Simulation summary

| formula | symmetry | system | method | remark | result |
|---|---|---|---|---|---|
| α-cristobalite SiO2(101) with 4.9 single silanols per nm² | - | C atom (in C10H10LaO3; bonded to H, O and 2 C; one of 2 alike) of the adsorbed product of the step O-La(C5H5)2* + O3 → O-La(C5H5)(C5H5O3)* (earlier: LaCp3 binds at O-H and loses Cp as CpH), coverage 0.61 per nm² | r2SCAN+rVV10 | the product may have lower forms | bonded C–H distance 1.09 Å; bonded C–O distance 1.45 Å; shortest C–C bond length 1.49 Å; length of the longest carbon–carbon bond 1.57 Å; height relative to the topmost heavy atom of the surface before adsorption 1.3 Å |
| antipolar Pbca-Hf0.5Zr0.5O2 with 3.12% of the host cations replaced by barium and 1.56% of the oxygen sites left vacant to compensate | - | clamped to the polar phase's (001) plane at +2% biaxial strain, in its own lowest orientation, one quasi-random Zr16Hf15BaO63 cell | r2SCAN+rVV10 | - | Ba effective coordination number 7.4; mean interatomic distance from Ba to its bonded neighbors 2.648 Å; Hf effective coordination number 6.6; mean interatomic distance from Hf to its bonded neighbors 2.139 Å; Zr effective coordination number 6.6; mean interatomic distance from Zr to its bonded neighbors 2.157 Å |
| bare a-Al2O3 slab | - | ligand transfer O* + COF2 → O-COF* + F*, which hands F to a top Al atom (originally bonded to 3 O), 1.11 nm² cell | HSE06-D3(BJ)//r2SCAN+rVV10 | not checked against measurements; a higher saddle may lie on the way; one patch of a glass that a learned potential made; the saddle covers only a later part of the step | energy barrier from the adsorbed state 0.42 eV; TS energy relative to separated reactants -0.99 eV |
| Si(OH)2-O Si-O bond of the ring Si(OH)2O(SiH2O)3 (a SiO2 cluster model) hydrolysed in water with NH3 assistance | - | 3 further explicit waters, etchant at 1 mol/L, associative path | PBE0-D3(BJ)/SMD//B3LYP-D4 | this method missed its lab check; the change with temperature is unreliable | lg(k/s⁻¹) per bond from Eyring theory at 80 °C and c(etchant) = 1 mol/L 1.6 |
| aminated monoclinic HfO2(001), with 3.8 bridging NH2 and 3.8 bridging OH per nm² | - | C atom (bonded to 2 C and O) of intact adsorbed hexafluoroacetylacetone (enol), coverage 0.95 per nm² | r2SCAN ΔSCF on r2SCAN+rVV10 geometries | its lab check passed, but had no case like this; the surface is metastable, as it has a lower form; at best metastable, as a reacted form is lower; a bond of the surface opens | C 1s BE (vs. E_vac of the adsorbate-free surface, one-point calibration to experiment) 291.21 eV |
| gas-phase reaction MoOF4 + SiCl(OSiH3)3 → Mo(OSi(OSiH3)3)ClF4 | - | second reactant: a molecular model of a chloride; surface modeled: silica | transition-state theory with Eckart tunneling on PBE0-D3(BJ)//ωB97X-D3(BJ) | not checked against measurements | log10 k at 100 °C (high-pressure limit, k in cm³ molecule⁻¹ s⁻¹) -32.4; log10 k at 200 °C (high-pressure limit, k in cm³ molecule⁻¹ s⁻¹) -28.9; log10 k at 300 °C (high-pressure limit, k in cm³ molecule⁻¹ s⁻¹) -26.7; log10 k at 400 °C (high-pressure limit, k in cm³ molecule⁻¹ s⁻¹) -25.0 |
| clean Rh(111) surface | - | band of the antisymmetric Rh-O stretch of O bonded to C and three Rh (mixed with the skeletal bend at Rh bonded to O and 9 Rh; 2 modes per cell) at the reacting site before the step OMe* → O* + CH3* (earlier: OMe is adsorbed alone), 1.0 nm² cell | rev-vdW-DF2 | not checked against measurements | I_IR per cell (E ⊥ surface) 0.0 km/mol |
| transition state in the aqueous oxidation of the Ge-H bond of Ge(SiH3)3-H (a cluster model of SiGe) by H2O2 with HF | - | 3 further explicit waters, etchant at 1 mol/L, its parts already together, one-step oxidation; at this point: Ge-O forms, H-O forms, Ge-H breaks, O-O breaks and H transfer | B3LYP-D4/C-PCM | - | distance between the central Ge and the leaving H 1.650 Å; imaginary frequency magnitude 937 cm^-1; Ge···O distance for the bond being formed 2.978 Å; angle between the forming bond and the leaving-group bond 10 ° |
| the reaction CNH2* → NH2* + C* on Al-terminated D023-ZrAl3(110) | - | - | RPBE//rev-vdW-DF2 | - | forward activation barrier from the adsorbed reactant 0.87 eV |
| a-GaZnO (Ga:Zn = 1:2) | - | Ga atom (bonded to 4 O; 3.90 Å from the defect) at an O vacancy holding one H (charge -1; as H on metal; the missing O was bonded to 1 Ga and 2 Zn; nearest metals Zn at 1.3 Å, Zn at 2.0 Å, Ga at 2.7 Å, Ga at 3.2 Å and Ga at 3.4 Å) | HSE06 on r2SCAN geometries | such values missed their lab check; a learned potential made the glass; metals trap two of the electrons, and in HSE06 such forms are almost never as stable as charge +1 | ⁷¹Ga quadrupolar coupling constant C_Q 10.7 MHz |
| a shorted capacitor of polar (Pca21) Hf0.5Zr0.5O2 (001) between N-ended TiN(111) electrodes | - | 8 cation planes thick, ordered alloy, rock-salt TiN strained to fit the film, abrupt single-domain model, polarization counted from cubic fluorite, with 1 O removed for each outermost cation at its top interface, polarized away from the top interface, at the interface that the polarization points away from | r2SCAN+rVV10 | not checked against measurements | density of atomic contacts across the interface between film-side Hf and electrode-side N 8.8 per nm²; d_min(Hf_film–N_electrode) 2.12 Å; average Hf(film)–N(electrode) contact distance 2.35 Å; density of atomic contacts across the interface between film-side Zr and electrode-side N 8.8 per nm²; d_min(Zr_film–N_electrode) 2.13 Å; average Zr(film)–N(electrode) contact distance 2.36 Å |
| wurtzite AlN | P63mc | Sc on Al's site next to a vacancy of Al, charge 0, spin 3/2, about Cs symmetry, nucleus: Al with 4 N at 1.87 to 1.89 Å, 1.87 Å from the atom with the most spin, mean of 2 alike, the higher in isotropic coupling's size of 2 such | PBEsol on HSE06 geometries | the sign means little, as η is near 1 | ²⁷Al quadrupolar coupling constant 2.71 MHz |
| beta-Ga2O3 | C2/m | Be on Ga's site next to Ge on Ga's site, charge +1, spin 1/2, on the Ga site with 4 O at a mean 1.84 Å and the Ga site with 4 O at a mean 1.84 Å, about C1 symmetry, nucleus: Ga with 6 O at 1.94 to 2.09 Å, 4.17 Å from the atom with the most spin | PBEsol on HSE06 geometries | - | ⁶⁹Ga quadrupole coupling constant 8.78 MHz; N↑ − N↓ in the atom's Voronoi cell 0.000 electrons |
| reaction HfCp2Cl2* + H* → HfCpCl2* + CpH* on Si-terminated HfSi(210) (axes b < c < a) | - | - | RPBE//rev-vdW-DF2 | this method puts whole depositions too far uphill | Δ_rE for separately adsorbed species 0.02 eV |
| La- and Cl-doped o-ZrO2 (Pca2₁), La on 3.12% of cation sites and Cl on 1.56% of anion sites | - | stress-free, one quasi-random Zr31LaO63Cl cell, uniform polarization reversal through the tetragonal structure | HSE06 on r2SCAN+rVV10 geometries | not checked against measurements | energy barrier to polarisation reversal, ΔE_b 52.5 meV per formula unit |
| the aqueous cleavage of the Si-O bond of SiF3-OSiH3 (a cluster model of SiO2) by acetic acid | - | 3 further explicit waters, etchant at 1 mol/L, associative path | ωB97M-V/SMD//B3LYP-D4 | this method missed its lab check | gas-phase electronic term ΔE‡_gas of the Gibbs energy of activation at 25 °C 37.6 kJ mol⁻¹; implicit solvation term in ΔG‡ (25 °C) -49.3 kJ mol⁻¹; ZPE correction to the activation free energy at 25 °C 5.2 kJ mol⁻¹; thermal contribution to the activation enthalpy (excluding zero-point energy) at 25 °C -1.5 kJ mol⁻¹; entropy correction (-TΔS) to the Gibbs activation energy at 25 °C 58.0 kJ mol⁻¹ |
| NiO bulk | Fm-3m | etch reaction NiO(s) + 2 HCl(g) + TMEDA(g) → NiCl2(TMEDA)(g) + H2O(g) (TMEDA = tetramethylethylenediamine) | ωB97M-V//r2SCAN+rVV10 | only r2SCAN+rVV10 has a lab check's verdict | overall reaction energy per atom removed -1.41 eV |
| MoCl5* + H* → MoCl4* + HCl* step on Si-terminated Mo3Si(110) bearing a H precoverage of 14.8 atoms per nm² | - | 1.35 nm² cell | rev-vdW-DF2 | this method missed its lab check on clean surfaces' barriers; the layer rearranges into a higher form than its reference, and a lower one may exist; only an estimate, as no saddle converged | activation barrier with respect to the separately adsorbed reactants 1.36 eV |
| β-Si3N4 (0001) facet functionalized with NH2 at 6.0/nm² and NH at 6.0/nm² | - | Si atom (in Cl5H5HfN3Si2; bonded to 3 Cl and Si) of the adsorbed product of the step Hf-N-H* + Si2Cl6 → Hf-N-Si(SiCl3)Cl2* + HCl (earlier: HfCl4 binds at N-H and loses Cl as HCl, then NH3 replaces the grafted group's Cl with NH2, releasing HCl (three times); SiCl3 = trichlorosilyl), coverage 0.67 per nm² | HSE06 ΔSCF on r2SCAN+rVV10 geometries | its lab check passed, but had no case like this; the product may have lower forms | Si 2p3/2 BE (vs. E_vac of the adsorbate-free surface, one-point calibration to experiment) 106.06 eV; XPS chemical shift of Si 2p3/2 from the substrate component 1.38 eV |
| luzonite Ga0.75Al0.25As | - | Mo dopant on an Al site (Mo_{Al}), an ordered alloy | DD-RSH-CAM | - | ZPL of the conduction-band-to-defect transition (initial charge state +1) 1.00 eV; reorganization energy for electron capture by the q = +1 defect 0.21 eV; avg. phonon energy (e⁻ capture at q = +1) 21 meV; lower limit on the Huang–Rhys factor for electron capture by a center of charge +1 9.8; classical ΔE_b for nonradiative electron capture at charge +1 0.75 eV; E_em (radiative e⁻ capture, initial charge +1) 0.79 eV |
| InGaZnO4:Ti (R3m) at a doping concentration of 4.9×10²⁰ cm⁻³ (4% of Zn replaced) | - | crystal with Ga and Zn in separate layers, periodic array of neutral dopants, at the undoped r2SCAN lattice, no spin-orbit coupling | TASK on r2SCAN geometries | not checked against measurements | Ti d second-lowest conduction-band level, mean energy relative to the valence band maximum 5.01 eV; E_min − E_VBM of the second-lowest Ti d level in the conduction band 4.88 eV; second-lowest Ti d CB-level top, E − E_VBM 5.10 eV; electron filling of the second-lowest Ti d-derived level in the conduction band 0.0 %; fraction on the titanium atom of the second-lowest Ti d level in the conduction band 57 % |
| breaking of the Si-O bond in a cluster model of SiO2, Si(OH)3-OSi(OH)3, on reaction with H3PO4 in the aqueous phase | - | 6 further explicit waters, etchant at 1 mol/L, an alternative to the lowest path found, associative path | ωB97M-V/SMD//B3LYP-D4 | this method missed its lab check | overall free-energy barrier ΔG‡ (25 °C, largest climb from the reactants or any earlier minimum) 72.3 kJ mol⁻¹ |
| monolayer GaSe on a polar monolayer of α-In2Se3-type Al2Se3 | - | 1×1 on 1×1 cells, the polar layer strained to fit, the polar layer's dipole away from GaSe, which lies on its sixfold side | rev-vdW-DF2 | not checked against measurements | valence-band maximum (VBM) vs. vacuum above the slab -5.890 eV; energy of the conduction band bottom with the top-side vacuum level set to zero -4.981 eV |
| N dangling bond (backed by two Si) near the interface of Si3N4 on GaN(1-100) | - | 3.4 Å into the amorphous Si3N4 from interface 2 | TASK | one site in one model; the same calculation in HSE06 missed its lab check | trap energy E_T − E_V for the +1/0 transition, with respect to the GaN valence band 1.29 eV; trap energy E_T − E_V for the 0/-1 transition, with respect to the GaN valence band 1.74 eV |